A W atom (bonded to 3 O at 2.11 to 2.46 Å and 7 W at 2.65 to 3.23 Å; in the electrode's outer plane) in a stack of W(110)/m-HfO2(010)/W(110) stack with 5.6 extra O atoms per nm² was studied in LAK ΔSCF on r2SCAN geometries (remark: atoms' shifts narrowly missed their lab check; one small model of the interface), where its tungsten 4f7/2 photoelectron binding energy Eb below the Fermi level, calibrated to one experimental reference line equals 31.74 eV and its W 4f chemical shift from the mean binding energy in the electrode interior equals 0.58 eV.